First-principles data

Formula  Case  Method  Remark  Mean bond length of H2O bound to 1 cation (at the polarization's negative face) [Å]  Mean Bader charge of H2O bound to 1 cation (at the polarization's negative face) [e]
free-standing (101) slab of polar orthorhombic (Pca21) ZrO2 with 8 cation layers  polar along c, each face carrying 3 H2O per 37 Å² cell, with 1 H⁺ fewer on the positive face and 1 more on the negative face  r²SCAN+rVV10  not checked against measurements  2.37  0.00